PBEsol predicts that the (110) orthorhombic AgAlTe$_2$ surface [Pmn2$_1$] (slab thickness = 7.9 Å) (remark: doubtful: this method may have relaxed the cell to another structure than the given one) has an E$_{surf}$ of 0.26 J/m2. HSE06 gives the (0001) rhombohedral Ta$_2$W$_3$ surface [R$\bar{3}$m] (slab thickness = 13.9 Å) (remark: doubtful: it includes the strain energy of another functional's geometry) an E$_{surf}$ of 4.42 J/m2. MS-B86bl predicts that the (001) cubic CaMnF$_6$ surface [Fm$\bar{3}$m] (slab thickness = 12.1 Å) (remark: doubtful: it includes the strain energy of another functional's geometry) has an E$_{surf}$ of 0.24 J/m2. PBEsol+D3(BJ) predicts that the (11$\bar{2}$0) rhombohedral ordered MgSe$_{0.25}$Te$_{0.75}$ surface [R3m] (slab thickness = 11.2 Å) (remark: doubtful: it includes the strain energy of another functional's geometry) has an E$_{surf}$ of 0.60 J/m2. r2SCAN+D3(BJ) predicts that the (111) cubic Ti$_6$Sn$_2$O surface [Fm$\bar{3}$m] (slab thickness = 9.5 Å) has an E$_{surf}$ of 2.07 J/m2. PET-OMAD-S (machine-learned potential) predicts that the (100) surface of Sr2BeP2 [Cmc21] (7.9 Å film) has an E$_{surf}$ of 0.96 J/m2. PBEsol gives the (001) monoclinic CsInBr$_2$ surface [C2/c] (slab thickness = 13.3 Å) an E$_{surf}$ of 0.06 J/m2. HSE06 gives the (110) orthorhombic Sr$_2$SnO$_4$ surface [Cmce] (slab thickness = 7.8 Å) an E$_{surf}$ of 1.09 J/m2. optPBE-vdW predicts that the (010) orthorhombic Sc$_3$Rh surface [Pnma] (slab thickness = 8.4 Å) (remark: doubtful: it includes the strain energy of another functional's geometry) has an E$_{surf}$ of 1.34 J/m2. PBEsol predicts that the (110) orthorhombic Ta$_2$W surface [Cmcm] (slab thickness = 9.4 Å) has an E$_{surf}$ of 3.44 J/m2. r2SCAN+SOC gives the (10$\bar{1}$0) trigonal PdAuIn$_2$ surface [P$\bar{3}$m1] (slab thickness = 7.3 Å) (remark: doubtful: it includes the strain energy of another functional's geometry) an E$_{surf}$ of 0.76 J/m2. PET-OMat-S (machine-learned potential) gives the (110) surface of CoPt4Ni [P4/mmm] (5.7 Å film) an E$_{surf}$ of 2.16 J/m2. HSE06 predicts that the (100) orthorhombic Sc$_5$Bi surface [Cmmm] (slab thickness = 4.5 Å) (remark: doubtful: it includes the strain energy of another functional's geometry) has an E$_{surf}$ of 1.02 J/m2. PBEsol gives the (11$\bar{2}$0) rhombohedral Zr$_2$AlN surface [R$\bar{3}$m] (slab thickness = 6.4 Å) an E$_{surf}$ of 2.01 J/m2. HSE06 predicts that the (11$\bar{2}$0) trigonal Y$_2$ZnGa$_3$ surface [P3m1] (slab thickness = 4.3 Å) (remark: doubtful: it includes the strain energy of another functional's geometry) has an E$_{surf}$ of 1.27 J/m2. CHGNet 0.3.0 (machine-learned potential) gives the (001) cubic NaMoF$_6$ surface [Fm$\bar{3}$m] (slab thickness = 4.2 Å) an E$_{surf}$ of 0.11 J/m2. HSE06 predicts that the (010) monoclinic RuRh$_2$Pt$_6$ surface [C2/m] (slab thickness = 5.8 Å) (remark: doubtful: it includes the strain energy of another functional's geometry) has an E$_{surf}$ of 2.33 J/m2. revTPSS gives the (11$\bar{2}$0) trigonal BeCdHgS$_3$ surface [P3m1] (slab thickness = 7.8 Å) (remark: doubtful: it includes the strain energy of another functional's geometry) an E$_{surf}$ of 0.09 J/m2. PBEsol gives the (11-20) surface of NaF3 [R-3m] (7.4 Å film) an E$_{surf}$ of 0.23 J/m2. HSE06 predicts that the (11$\bar{2}$0) rhombohedral Eu$_2$PBr surface [R$\bar{3}$m] (slab thickness = 8.4 Å) (remark: doubtful: it includes the strain energy of another functional's geometry) has an E$_{surf}$ of 0.71 J/m2. PET-OMat-S (machine-learned potential) predicts that the (010) orthorhombic NiAgIn$_2$ surface [Imm2] (slab thickness = 4.3 Å) (remark: doubtful: the cells may differ in a second way, such as a distortion that only some of them made, so their differences needn't come from the stated change) has an E$_{surf}$ of 0.67 J/m2. vdW-DF2 gives the (001) surface of CoPd2 [C2/m] (17.8 Å film) (remark: doubtful: it includes the strain energy of another functional's geometry) an E$_{surf}$ of 0.82 J/m2. PBEsol gives the (11$\bar{2}$0) rhombohedral CsRbO surface [R3m] (slab thickness = 10.3 Å) an E$_{surf}$ of 0.25 J/m2. BEEF-vdW predicts that the (010) monoclinic ordered ZnSe$_{0.2}$Te$_{0.8}$ surface [Cm] (slab thickness = 4.2 Å) (remark: doubtful: it includes the strain energy of another functional's geometry) has an E$_{surf}$ of 0.22 J/m2. r2SCAN+D3(BJ)-ATM predicts that the (001) surface of Sc3Te4 [C2/m] (6.3 Å film) (remark: doubtful: it includes the strain energy of another functional's geometry) has an E$_{surf}$ of 1.07 J/m2. WC predicts that the (100) surface of CaAu2In2 [I4/mmm] (8.6 Å film) (remark: doubtful: it includes the strain energy of another functional's geometry) has an E$_{surf}$ of 0.77 J/m2. MACE-MPA-0 (machine-learned potential) gives the (100) tetragonal NdCuAl$_3$ surface [I4mm] (slab thickness = 4.2 Å) an E$_{surf}$ of 1.18 J/m2. HSE06 gives the (010) monoclinic La$_2$PtGa surface [P2$_1$/m] (slab thickness = 13.0 Å) (remark: doubtful: it includes the strain energy of another functional's geometry) an E$_{surf}$ of 0.93 J/m2. r2SCAN gives the (11$\bar{2}$0) rhombohedral ordered Mg$_{0.2}$Cd$_{0.2}$Zn$_{0.6}$Te surface [R3m] (slab thickness = 8.8 Å) an E$_{surf}$ of 0.29 J/m2. PBEsol predicts that the (100) orthorhombic Ag$_3$BrI$_2$ surface [Imm2] (slab thickness = 11.3 Å) has an E$_{surf}$ of 0.10 J/m2. HSE06 gives the (010) orthorhombic Zr$_3$Pt$_3$ZnAl$_2$ surface [Amm2] (slab thickness = 18.3 Å) (remark: doubtful: it includes the strain energy of another functional's geometry) an E$_{surf}$ of 2.20 J/m2. r2SCAN+rVV10 predicts that the (110) tetragonal MoNiAu$_2$ surface [P4mm] (slab thickness = 5.8 Å) has an E$_{surf}$ of 2.10 J/m2.